First-principles data

formula	case	theory	remark	reaction energy E_rxn, non-interacting separate adsorbates [eV]
reaction Mo(C2H4)Cp2Cl* → MoCp2Cl* + C2H4* on Mo(110)	-	RPBE//rev-vdW-DF2	this method puts whole depositions too far uphill	-0.24
conversion of surface-bound Me-amd and NH3 into surface-bound HMe-amd and NH2 on ruthenium (0001)	HMe-amd: N,N'-dimethylacetamidine, Me-amd: N,N'-dimethylacetamidinate	optB88-vdW//rev-vdW-DF2	not checked against measurements	0.23